First-principles data

Crystal, Symmetry, Theory, Unscreened plasma energy of the conduction electrons [eV], Minimum unscreened plasma energy over polarizations [eV], Lowest plasmon frequency [eV], Q_LSP (−ε′/ε″) at 633 nm, Solar absorptance α_s (opaque) [%], T_lum (film thickness 10 nm) [%]
ErNi2B2, "C2/c, No. 15", DFT-r2SCAN, 3.52, 2.68, 17.12, 0.08, 44, 29